Simulation summary

When the (10-11) surface of LaAl2 (P6/mmm) is calculated with r2SCAN, the E_surf is 1.03 J/m². We ran r2SCAN on orthorhombic MnPd₂Cu₅ (No. 55) and found that its net magnetization is 0.00 μ_B/atom.